{"compound": "F-terminated β-Ga2O3(010) (11.6 F/nm²)", "system": "ligand transfer F* + CH3OH → OCH3* + HF, which hands OCH3 to a top Ga atom (originally bonded to 3 F and 2 O), 1.37 nm² surface cell", "method": "r2SCAN+rVV10", "remark": "the surface is metastable, as it has a lower form", "d_O-Ga (new bond, product) [Å]": 1.98}
{"compound": "SiH3CH3 adsorbed on Si-terminated tetragonal MoSi2(112) precovered with 3.6 (Cp) per nm²", "system": "1.65 nm² cell", "method": "rev-vdW-DF2", "remark": "this method missed its lab check on clean surfaces; the search may have missed a lower arrangement of the layer; the clean surface's cell may differ in width", "change in adsorbate binding energy from the clean surface (positive = weakened, negative = strengthened) [eV]": 0.01}
{"compound": "α-cristobalite SiO2(101) with 2.4 OSiMe3 and 2.4 OH per nm²", "system": "N atom (in a molecule with no bond to the surface; bonded to 3 C; one of 2 alike) of intact adsorbed 1,3-dimethylimidazol-2-ylidene, coverage 0.61 per nm²", "method": "PBEsol ΔSCF on r2SCAN+rVV10 geometries", "remark": "its lab check passed, but had no case like this; one of several forms of this termination", "N 1s binding energy (referenced to the vacuum level of the adsorbate-free surface, calibrated to one measured line) [eV]": 406.00}
{"compound": "SiC (carborundum)", "space_group": "#186", "system": "He interstitial at the Si-core 30° basal Shockley partial dislocation, 4H polytype, Burgers vector 1/3⟨1-100⟩, line along ⟨11-20⟩, glide plane (0001), core structure: glide set, with its core atoms paired along the line, one defect per 12.3 Å of line", "method": "HSE06 on r2SCAN geometries", "remark": "the same calculation in r2SCAN missed its lab check in Si", "dislocation binding energy for a Fermi level 0.72 eV above the valence band maximum, positive if attractive [eV]": 0.61, "dislocation binding energy for a Fermi level 2.96 eV above the valence band maximum, positive if attractive [eV]": 0.61}
{"compound": "Si(100)-(2×1), with one Br on each dimer atom, after replacing 6.8 Br per nm² by F", "system": "1.18 nm² cell", "method": "RPBE//r2SCAN+rVV10", "remark": "r2SCAN+rVV10 missed its lab check on level shifts", "vacuum level offset between the modified and unmodified surfaces (modified minus unmodified), referenced to the bulk-like region of the slab [eV]": 0.78}
{"compound": "loss of one H atom from adsorbed CH3CH to the Al/Ru-terminated RuAl(110) surface, leaving CH2CH* and H*", "method": "RPBE//rev-vdW-DF2", "remark": "not checked against measurements", "ΔE_rxn (species adsorbed separately) [eV]": -0.31}
{"compound": "reaction WOCl4* + Si* → WOCl3* + SiCl* on Si-terminated tetragonal WSi2(112) precovered with 14.5 Si per nm²", "system": "surface cell area 1.24 nm²", "method": "optB88-vdW//rev-vdW-DF2", "remark": "the same calculation in rev-vdW-DF2 missed its lab check on clean surfaces' barriers; the surface itself rearranges; the search may have missed a lower arrangement of the layer; the clean surface was searched harder than the layer; only an estimate, as no saddle converged", "change in transition-state energy from the clean surface, with both energies relative to the gas [eV]": 0.39}
{"compound": "hexagonal lanthanum(III) oxide", "space_group": "#164", "system": "Fe-on-La substitution, charge 0, spin 5/2, about C3v symmetry, nucleus: O with 1 Fe at 1.93 Å and 3 La at 2.37 Å, 1.93 Å from the atom with the most spin", "method": "r2SCAN on HSE06 geometries", "remark": "in a test radical the isotropic part was over 25% off the all-electron value", "¹⁷O A_iso [MHz]": -14.1, "anisotropic part b of the ¹⁷O hyperfine interaction (A∥ = a_iso + 2b) [MHz]": -2.92}